Computed values

* the first intermediate in the aqueous cleavage of the Si-N bond of Si(OH)2F-NHSiH3 (a cluster model of silicon nitride) by water (helped by NH3), 3 further explicit waters, etchant at 1 mol/L, associative path; at this point: adduct: B3LYP-D4/C-PCM Si-N distance (bond to the leaving group) 1.733 Å
* wurtzite AlN (space group P6$_{3}$mc), Mg on the Al site complexed with Ti on the Al site (Mg$_\text{Al}$–Ti$_\text{Al}$), charge +1, spin 1/2, about Cs symmetry, nucleus: N with 4 Al at 1.89 to 1.90 Å, 2.9 Å from the atom with the most spin, mean of 2 alike: r²SCAN on HSE06 geometries quadrupole coupling eQVzz/h of ¹⁴N 0.40 MHz, net spin on the atom (in its Voronoi cell) 0.062 electrons